| Compound | Symmetry | Case | Functional | Remark | Result |
|---|---|---|---|---|---|
| Sr(IO3)2 | Pa-3 | (111) surface, against: SiC | DFT (r2SCAN) | about 2.1 eV less on a face of like energy | semi-local DFT ionization potential (IP) 6.79 eV; EA (semi-local DFT) 2.37 eV |
| GeI4Zn | Cmcm | - | hybrid DFT (HSE06) | - | calculated smallest direct band-gap energy Eg,dir 2.55 eV; calculated band gap with SOC 2.35 eV |